DFT results

Crystal  Symmetry  System  Theory  Result
Ba2UNiO6  Fm-3m  nitrogen on the oxygen site, 1/18 substitution  PBEsol  theoretical gap between the highest occupied and lowest unoccupied levels 0.000 eV
Hf2TiS6  -  neutral missing sulfur atom in a sheet, 36-site supercell  HISS  theoretical gap between the highest occupied and lowest unoccupied levels 1.954 eV; total spin magnetic moment of the cell 2 μ_B; max. atomic spin moment ms 0.835 μ_B
Ca4PdN2  Cmcm  arsenic on the nitrogen site, x_As = 25%  r2SCAN  theoretical gap between the highest occupied and lowest unoccupied levels 0.000 eV
Bi2Ge3O9  P6_3/m  iridium on the germanium site, 1/6 substitution  PBEsol  theoretical gap between the highest occupied and lowest unoccupied levels 0.526 eV
PbCdSn2Se4  Pmmm  neutral missing tin atom, 32-site supercell  r2SCAN  theoretical gap between the highest occupied and lowest unoccupied levels 0.000 eV
cassiterite (tin dioxide)  -  sodium on the tin site, x_Na = 25%  HSE06  theoretical gap between the highest occupied and lowest unoccupied levels 0.000 eV; total spin magnetic moment of the cell 3 μ_B; max. atomic spin moment ms 0.823 μ_B
W2CrSe4Te2  P3m1  nitrogen on the selenium site (site 1 of 4), 1/16 substitution  v2-sregTM  theoretical gap between the highest occupied and lowest unoccupied levels 0.000 eV
CrAuSe4  P2/m  niobium on the chromium site, 1/4 substitution  r2SCAN  theoretical gap between the highest occupied and lowest unoccupied levels 0.077 eV